Computed values

r2SCAN+rVV10 predicts that the Mo (100)/tetragonal ZrO$_2$ (001) interface, fit 2 has a minimum distance across the interface d$_{min}$ of 2.03 Å and an interfacial dipole energy of -0.560 eV.
r2SCAN+rVV10 predicts that P-3m1 SiTe2(10-10) on P63mc AlN(10-10) has a minimum distance across the interface d$_{min}$ of 1.74 Å and an interfacial dipole energy of 0.393 eV.
r2SCAN+rVV10 gives Fm-3m Ac(100) on Fm-3m LiF(100) a minimum distance across the interface d$_{min}$ of 3.04 Å and an interfacial dipole energy of 1.32 eV.
r2SCAN+rVV10 gives the LaPb$_3$ (100)/CaO (100) interface a minimum distance across the interface d$_{min}$ of 2.66 Å and an interfacial dipole energy of 1.86 eV.
r2SCAN+rVV10 predicts that the hexagonal La (0001)/SrTiO$_3$ (100) interface has a minimum distance across the interface d$_{min}$ of 2.28 Å and an interfacial dipole energy of 1.90 eV.
r2SCAN+rVV10 gives the Zr$_2$Si (001)/AgGaTe$_2$ (101) interface a minimum distance across the interface d$_{min}$ of 2.78 Å and an interfacial dipole energy of -0.788 eV.
r2SCAN+rVV10 gives I4/mmm Hf3Te2(001) on F-43m AlAs(100) a minimum distance across the interface d$_{min}$ of 3.00 Å and an interfacial dipole energy of -0.693 eV.
r2SCAN+rVV10 predicts that the Nb$_4$AlC$_3$ (0001)/MgSiN$_2$ (010) interface has a minimum distance across the interface d$_{min}$ of 2.09 Å and an interfacial dipole energy of 1.25 eV.
r2SCAN+rVV10 predicts that P4/nmm PrOBr(001) on Fd-3m Si(100) has a minimum distance across the interface d$_{min}$ of 2.54 Å and an interfacial dipole energy of -0.442 eV.
r2SCAN+rVV10 gives the Mo (110)/Ga$_3$PO$_7$ (11-20) interface a minimum distance across the interface d$_{min}$ of 2.12 Å.
r2SCAN+rVV10 predicts that the Co$_2$MnSi (110)/NdOCl (001) interface has a minimum distance across the interface d$_{min}$ of 2.72 Å and an interfacial dipole energy of 0.623 eV.
r2SCAN+rVV10 predicts that the ThRh$_3$ (100)/cubic ZnS (110) interface has a minimum distance across the interface d$_{min}$ of 2.27 Å and an interfacial dipole energy of -0.127 eV.
r2SCAN+rVV10 predicts that Cmcm Hf3AlN(001) on Fd-3m C(111) has a minimum distance across the interface d$_{min}$ of 1.99 Å.
r2SCAN+rVV10 gives Fm-3m Co2MnSi(110) on Pnma SrSnO3(001) a minimum distance across the interface d$_{min}$ of 1.75 Å and an interfacial dipole energy of 0.892 eV.
r2SCAN+rVV10 predicts that Fm-3m Al(100) on Cmcm Sr3Sn2O7(100) has a minimum distance across the interface d$_{min}$ of 1.85 Å and an interfacial dipole energy of 3.39 eV.
r2SCAN+rVV10 predicts that the Ti (0001)/InGaSb$_2$ (100) [zincblende (110)] interface has a minimum distance across the interface d$_{min}$ of 2.60 Å and an interfacial dipole energy of 0.281 eV.
r2SCAN+rVV10 gives I41/amd Mo2N(001) on P63/mmc BN(0001) a minimum distance across the interface d$_{min}$ of 2.37 Å and an interfacial dipole energy of 0.848 eV.
r2SCAN+rVV10 gives the NbSb$_2$ (10-1)/HfSe$_2$ (0001) interface a minimum distance across the interface d$_{min}$ of 3.39 Å and an interfacial dipole energy of -0.283 eV.
r2SCAN+rVV10 predicts that Fm-3m Ag(100) on Pnma SrZrO3(010) has a minimum distance across the interface d$_{min}$ of 2.35 Å and an interfacial dipole energy of 1.04 eV.
r2SCAN+rVV10 gives P42/mnm IrO2(101) on R-3c LaAlO3(0001), fit 4 a minimum distance across the interface d$_{min}$ of 2.00 Å and an interfacial dipole energy of 2.14 eV.
r2SCAN+rVV10 gives P6222 TaGe2(10-11) on P63mc AlN(10-10), fit 2 a minimum distance across the interface d$_{min}$ of 1.93 Å and an interfacial dipole energy of 0.852 eV.
r2SCAN+rVV10 gives the ZrTe$_2$ (0001)/SnO$_2$ (110) interface a minimum distance across the interface d$_{min}$ of 2.97 Å and an interfacial dipole energy of -1.09 eV.
r2SCAN+rVV10 gives the IrO$_2$ (101)/ZnSb$_2$O$_6$ (101) interface, fit 2 a minimum distance across the interface d$_{min}$ of 1.89 Å and an interfacial dipole energy of -0.871 eV.
r2SCAN+rVV10 predicts that the TaB$_2$ (10-12)/ZnF$_2$ (100) interface has a minimum distance across the interface d$_{min}$ of 2.00 Å and an interfacial dipole energy of -1.17 eV.